Simulation summary

PET-OMat-S (machine-learned potential) run on trigonal ordered Zn0.25Cd0.25Hg0.5S [P3m1, #156], 1/1 SL finished: formation energy = -0.40 eV/atom